Task: estimate the r2SCAN+rVV10 result for WZ InAs.
Answer: ρ 5.60 g/cc, E_hull (compound itself excluded from the hull) 7 meV/atom and cohesive energy per atom 3.21 eV atom⁻¹
In experiments on InAs (zinc blende, F-43m), the cohesive energy is 549 kJ/mol. In experiments on InAs (zincblende, F-43m), the density is 5.67 g/cm³ (300 K).

Q: What does HSE give for In2ZrCl6 (No. 162)?
A: The computed direct band gap is 3.01 eV.

Task: estimate the r2SCAN+rVV10 result for Ba2TlN (No. 63).
Answer: cell volume per atom 29.5 Å3/atom

Q: What does PBE0 give for ZnPt(CN)4 (No. 49)?
A: The PBE0 band gap is 5.98 eV.

Task: estimate the r2SCAN+rVV10 result for Ag5SbSe4Br2 (Amm2).
Answer: ΔE_f -0.23 eV atom⁻¹

Task: estimate the r2SCAN+rVV10 result for MnGeP2 (No. 122).
Answer: electron density-of-states effective mass 0.76 m_e, electron effective mass in the lightest direction 0.59 m_e, largest principal value of the conduction-band effective mass tensor 1.40 m_e, vertical energy gap from the conduction band edge to the next band up 0.15 eV, valence-band DOS effective mass 3.00 m_e and hole effective mass in the lightest direction 1.02 m_e

Task: estimate the r²SCAN result for La3CuSnS7 (No. 173).
Answer: ΔE_f -1.61 eV atom⁻¹

Q: What does r²SCAN give for Ba3SnSe3S (No. 160)?
A: The hole effective mass in the heaviest direction is 0.40 m_e, the valence-band DOS effective mass is 0.33 m_e, the splitting between the top two valence bands at the VBM is 1.95 eV and the smallest energy separation to the next band among states near the valence band maximum is 1.81 eV.

Task: estimate the r²SCAN result for Li2Al5F (I-4m2).
Answer: cell volume per atom 14.9 Å3/atom

Task: estimate the r2SCAN+rVV10 result for GeO2 (No. 119).
Answer: ρ 3.48 g/cc, E_hull (compound itself excluded from the hull) 152 meV/atom and cohesive energy per atom 5.00 eV atom⁻¹
In the lab, GeO2 (amorphous, glass) shows a density of 3.65 g/cm³. In the lab, GeO2 (phase not stated) shows a cohesive energy of 5.01 eV per atom (heats of formation).

Q: What does time-dependent LDA give for MoRe2B4C (P3m1)?
A: The main peak position of the TDDFT energy-loss function is 27.7 eV.

Task: estimate the r2SCAN+rVV10 result for TaO2(ClO2) (P21).
Answer: ρ 5.42 g/cc, E_hull (compound itself excluded from the hull) 227 meV/atom and cohesive energy per atom 5.16 eV atom⁻¹

Task: estimate the DD-r2SCANH with spin-orbit coupling result for Li2MgZrS4 (No. 12).
Answer: computed bandgap 2.56 eV

Task: estimate the r2SCAN+rVV10 result for K2BaAu3Sb3 (P63/mcm).
Answer: cell volume per atom 30.9 Å3/atom

Task: estimate the r²SCAN result for Sr2CeTa2N6 (No. 139).
Answer: ΔE_f -1.53 eV atom⁻¹

Task: estimate the HSE result for BaSrO2 (No. 59).
Answer: cell volume per atom 19.1 Å3/atom

Task: estimate the r²SCAN result for Na3Y(BO3)2 (No. 19).
Answer: ΔE_f -2.69 eV atom⁻¹

Q: What does r2SCAN+rVV10 give for zinc-blende CuBr?
A: The static k value is 7.0.
When it is measured, the static permittivity is 8 (zincblende, 298 K).

Task: estimate the r²SCAN result for CaSnP2Se6 (No. 2) (remark: without LO-TO splitting).
Answer: ω_max(Γ) 477 cm-1

Task: estimate the r²SCAN result for La2IrIn8 (No. 123).
Answer: magnetization M 0.00 μB/atom

Task: estimate the PBEsol, of the electrons alone result for K2TlInTe4 (No. 121).
Answer: refractive index 3.175 and n_max − n_min 0.684

Task: estimate the a learned potential, on a structure that the potential relaxed and DFT didn't result for LiTiNbN3 (No. 44).
Answer: V_MLIP (MLIP-relaxed geometry, not DFT-relaxed) 9.54 Å3/atom, formation energy from a machine-learning potential on its own relaxed structure without DFT relaxation -1.301 eV atom⁻¹ and ML-potential decomposition energy (negative if stable, structure relaxed by the potential and not by DFT) 6 meV/atom

Q: What does r2SCAN+rVV10 give for Y2TcRuI (P63mc)?
A: The computed bandgap is 0.00 eV.

Q: What does r2SCAN with the coupling to phonons give for ScZrTc4 (No. 186)?
A: The electronic specific heat coefficient γ calculated with r2SCAN is 28.34 mJ/(mol K²).